First-principles data

Pb2HfRuO6 (space group I4mm, no. 107)
functional: AM05
net spin moment: 0.20 μ_B/atom

HfVO4 (space group Pmn2_1, no. 31)
functional: PBE
net spin moment: 0.17 μ_B/atom

ilmenite-type MnNiO3, -0.8% biaxial strain in the (0001) plane
functional: PBEsol
net spin moment: 0.20 μ_B/atom
observed: unstrained MnNiO3 (ilmenite, R-3): saturation moment per atom = 0.14 μB (approximate, per formula unit)

Mn3BPO7 (space group Cm, no. 8)
functional: PBE+U
net spin moment: 0.00 μ_B/atom

Mn3Co3Sn2 (space group P-4m2, no. 115), on the lattice of Mn3Co3Ga2
functional: PBEsol
remark: doubtful
net spin moment: 1.04 μ_B/atom

ErVC2 (space group R-3m, no. 166), on the lattice of ErNbC2
functional: PBEsol
net spin moment: 0.68 μ_B/atom

NiPS3 (space group C2/m), -0.5% biaxial strain in the (001) plane
functional: HSE06
net spin moment: 0.00 μ_B/atom

MnZnTe2 (space group R-3m, no. 166)
functional: WC
net spin moment: 0.94 μ_B/atom

Mn2NCl (space group P3m1, no. 156), +1.2% biaxial strain in the (0001) plane
functional: PBE
net spin moment: 0.91 μ_B/atom

RuCoNi (space group P3m1, no. 156), +2% biaxial strain in the (0001) plane
functional: PBEsol
remark: doubtful
net spin moment: 0.57 μ_B/atom

Fe3Co2Ni (space group P4/mmm, no. 123)
functional: PBEsol
net spin moment: 2.09 μ_B/atom

MgFeO3 (space group R-3, no. 148), -1% uniaxial strain along [0001]
functional: LDA
net spin moment: 0.40 μ_B/atom